DFT results

The (100) surface of TiW [Cmmm] (6.3 Å film) was studied in SevenNet-l3i5 (machine-learned potential), where its E$_{surf}$ equals 2.9 J/m^2. Within DFT (LDA), TaWCo6 [P-6m2] (under +0.75% of biaxial strain in the (0001) plane) is found to have a DOS near E$_F$ (about ±0.4 eV) of 0.913 states/eV per atom. Within DFT (PBE), the (100) surface of SnGeO4 [P-421m] (4.6 Å film) is found to have a calculated direct band gap of 2.683 eV. A (110)-oriented surface of MoGeSi [I4mm] (slab thickness = 11.5 Å) was studied in DFT (PBEsol), where its E$_{surf}$ equals 2.2 J/m^2.